DFT results

At the HSE06 level, the (110) surface of Ta3W5 (space group P4/mmm) (6.8 Å film) shows a DOS within ~0.2 eV of EF of 0.727 states/eV per atom.

According to HSE03+SOC, the (100) surface of NiBi (space group Cmcm) (3.7 Å film) (remark: doubtful) has a DOS within ~0.2 eV of EF of 0.417 states/eV per atom.

At the r2SCAN+D3(BJ)+SOC level, a two-dimensional (2D) nanosheet of S2Se2VZr (space group No. 10) (layer number N = 1) shows a calculated E_gap of 0.00 eV.

At the r2SCAN+SOC level, S-site N (N_{S}) (next to 2 Mo and 1 Ta) in a sheet of MoS2Se2Ta (1 out of 12) shows a DOS within ~0.4 eV of EF of 0.453 states/eV per atom.